Calculated properties

The reaction Si3H8 → SiH(SiH3)2* + H* (opening one of the surface's Si-O bonds) on dried non-crystalline SiO2 featuring exposed, strained Si sites and free OH groups at an areal density of 1.4 nm⁻² (lateral cell area: 1.45 nm²) was studied in HSE06-D3(BJ)//r2SCAN+rVV10 (remark: r2SCAN+rVV10 missed its lab check on barriers; one patch of a glass that a learned potential made; the slab has a lower form), where its Ea from the adsorbed state equals 0.50 eV and its apparent barrier (transition state vs. separated reactants) equals -0.25 eV.